DFT results

Crystal & Case & Theory & Remark & Result \\
\hline
tetragonal (P42/nmc) Hf0.5Zr0.5O2 with N on 1.56% of the anion sites and F on 1.56% of the anion sites & cell and ions relaxed to zero stress, single Hf$_{16}$Zr$_{16}$O$_{62}$NF SQS cell & r2SCAN+rVV10 & - & average effective coordination number of F 2.7; average bond distance of F to its bonded neighbors 2.227 Å; average effective coordination number of N 3.9; average bond distance of N to its bonded neighbors 2.110 Å \\
monoclinic polymorph of ZrO$_{2}$ (space group P21/c) & in-plane cell vectors of the polar phase's (001) plane scaled by 0% biaxial strain, own orientation of lowest energy & r²SCAN & not checked against measurements & pseudocubic short-axis length 5.072 Å; intermediate-length cell edge in the pseudocubic setting 5.286 Å; longest pseudocubic lattice constant 5.308 Å \\